Q: What does PBEsol on HSE06 geometries give for a pair made of a vacant Al site and a Zr-for-Al substitution in wurtzite aluminium nitride (charge 0, spin 1, about Cs symmetry, nucleus: N with 4 Al at 1.89 to 1.90 Å, 2.89 Å from the atom with the most spin, mean of 2 alike)?
A: The isotropic ¹⁴N hfcc is 1.55 MHz, the dipolar hyperfine coupling T of ¹⁴N (A∥ = A$_{iso}$ + 2T) is 1.40 MHz, the ¹⁴N nuclear quadrupole coupling constant is -0.07 MHz and the Voronoi spin population of the atom is 0.051 electrons.